First-principles data

OFR2 run on Nb2VBi (#123) finished: calculated band gap = 0.00 eV
AM05 run on MgAu2O4 (I41/a) finished: calculated band gap = 1.56 eV
HSE12s+SOC run on ordered Ta0.5Nb1.5Se (#99), -3% biaxial strain in the (001) plane finished: calculated band gap = 0.00 eV
DFT (PBEsol) run on BaPtZn2Ge (#107) finished: calculated band gap = 0.00 eV
DFT (LDA) run on CaO (P63/mmc) finished: calculated band gap = 3.06 eV [lab value: CaO (rocksalt, Fm-3m): band gap 6.9 eV]
DFT (r2SCAN) run on MgZn2SeTe2 (Imm2), +2.25% shear strain between [100] and [010] finished: calculated band gap = 2.13 eV
evGW@r2SCAN run on ordered CsK0.5Rb0.5AuP (#6), at 8 GPa finished: calculated band gap = 1.25 eV
GW (G0W0@PBEsol) run on AlPd3 (#221) finished: calculated band gap = 0.00 eV
DFT (LDA) run on Rh2PtCuAl4 (#166) finished: calculated band gap = 0.00 eV
GW (G0W0@r2SCAN) run on Mg2AsN3 (Cmc21), on the lattice of Mg2SbN3 finished: calculated band gap = 3.59 eV
TPSS run on B5N2P2As (I-4m2), -1% uniaxial strain along [001] finished: calculated band gap = 0.18 eV
GW (G0W0@r2SCAN) run on ZnC2N2S2 (C2/m) finished: calculated band gap = 5.55 eV
hybrid DFT (HSE06) run on Mg2NbZn3 (P4/mmm) finished: calculated band gap = 0.00 eV
r2SCAN+rVV10 run on Tl2ZrBr5I (#107), on the lattice of Cs2ZrBr5I finished: calculated band gap = 2.47 eV
hybrid DFT (HSE06) run on Y4HfRu (#123) finished: calculated band gap = 0.00 eV
HSE12 run on IrSnSe (#14) finished: calculated band gap = 1.08 eV
DFT (r2SCAN) run on Y2GaSi2 (#127) finished: calculated band gap = 0.00 eV
r2SCANh run on ordered Sn0.5Si0.125Ge0.375 (#8) finished: calculated band gap = 0.19 eV
MS2 run on BiCuO2 (#194) finished: calculated band gap = 0.49 eV
DFT (LDA) run on SrIr2Si2 (#139) finished: calculated band gap = 0.00 eV
HISS run on HfPtPdZn (#119) finished: calculated band gap = 0.00 eV
hybrid DFT (HSE06) run on LaRh3Ga2 (#191) finished: calculated band gap = 0.00 eV
sX-LDA run on cubic BaSnO3 (#221) finished: calculated band gap = 3.13 eV [lab value: band gap 3.1 eV (perovskite)]
hybrid DFT (HSE06) run on KF2 (#139) finished: calculated band gap = 0.00 eV
SG4 run on Hf2MoN3 (Immm) finished: calculated band gap = 0.00 eV
DFT (r2SCAN) run on Ca3Mg2Al (P4/mmm) finished: calculated band gap = 0.00 eV
DFT (r2SCAN) run on ordered ZnSe0.5Te0.5 (#25) finished: calculated band gap = 1.53 eV [lab value: ZnSe0.5Te0.5 (alloy, F-43m): band gap 2.3 eV]
BLYP run on AgTlGeF6 (P312) finished: calculated band gap = 2.77 eV
AM05+SOC run on half-Heusler NbIrGe (#216), -1.5% uniaxial strain along [111] finished: calculated band gap = 0.55 eV
hybrid DFT (HSE06) run on TiCr3N4 (#221) (remark: not the ground state) finished: calculated band gap = 0.00 eV
HISS+SOC run on LaCu2InO4 (P-3m1), -1.5% biaxial strain in the (0001) plane finished: calculated band gap = 2.59 eV
hybrid DFT (HSE06) run on Pd3Al2 (#139) finished: calculated band gap = 0.00 eV